DFT results

GGA-PBEsol run on HfSn3Te2S6, sheet (remark: doubtful) finished: mixing energy relative to isostructural HfSn3S8 and HfSn3Te8 sheets = 7.964 meV/atom
PET-MAD-S 1.6 (machine-learned potential) run on HfSn3Te6S2, sheet finished: mixing energy relative to isostructural HfSn3S8 and HfSn3Te8 sheets = 3.077 meV/atom